clinopyroxene zinc metasilicate(010) surface in No. 15, top layer Zn (out of ZnO₂), then 2 O (out of ZnO₂) and Zn; r²SCAN; theoretical surface gap: 4.21 eV
tetradymite (Bi2Te2S) in R-3m, N on S's site; HSE; (0/-) CTL above the VBM: 0.00 eV; (0/-) CTL below the CBM: 0.78 eV
SrGe₂O₅(110) surface in No. 2, top layer 2 O, then O; r²SCAN; energy of occupied surface states above the valence band maximum: 0.23 eV; isotropic surface stress f (tensile positive): 1.5 N/m
HfZrO4 in Pc, F on O's site next to Ga on Hf's site, an ordered alloy; HSE (remark: the host may rearrange around F_O–Ga_Hf(-2)); (0/2-) CTL above the VBM: 4.98 eV; (0/2-) CTL below the CBM: 0.60 eV
ordered Hg₀.₇₅Zn₀.₂₅S in No. 215, sulfur-site vacancy; HSE (remark: further charges may be stable); (2+/0) CTL above the VBM: 0.95 eV; (2+/0) CTL below the CBM: 0.10 eV
GaZnY(101̄2) surface in No. 194, top layer ZnGa, then 2 Y; r²SCAN; Zn surface-atom displacement along the outward normal, referenced to the slab center: -0.38 angstrom; Ga surface-atom displacement along the outward normal, referenced to the slab center: -0.31 angstrom
2H-aluminum nitride, beryllium-for-aluminum substitution paired with a beryllium-for-aluminum substitution; PBE0 (remark: the host may rearrange around Be_Al–Be_Al(+1)); metastable (+/0) CTL above the VBM: 1.27 eV
indium gallium zinc oxide in No. 63, tin-for-indium substitution, in the growth environment that most promotes this defect; r²SCAN with HSE06 band edges; E_form at the VBM (q = +1): -2.59 eV; E_form at the VBM (q = 0): 0.13 eV